HSE06 hybrid DFT run on AgCuIn4 (Fmmm) finished: density of states within about 0.4 eV of the Fermi level = 0.314 states/eV per atom